DFT results

Calculations on the complex formed by a W-on-Hf substitution and an Y-on-Hf substitution in monoclinic HfO2 (charge -1, spin 1, about C1 symmetry, nucleus: W with 7 O at 1.99 to 2.19 Å, part of the defect and with the most spin) with HSE (remark: transition-metal guests' couplings missed their lab check; much of the isotropic part may be the PAW potential's error; the PAW potential made test molecules' isotropic parts too large; the orbital term is left out, and may be large; the isotropic part lacks core polarization; in a test radical the isotropic part was over 25% off the all-electron value) yield an isotropic hyperfine parameter a for ¹⁸³W of -179 MHz.